compound & symmetry & theory & ordinary-ray index of refraction at a wavelength of 589 nm & refractive index for 589 nm light polarised parallel to the c-axis \\
\hline
rhombohedral K$_4$NdEr$_3$Se$_8$ & R-3m, #166 & r²SCAN+rVV10 shifted to the HSE06 gap & 2.49 & 2.31 \\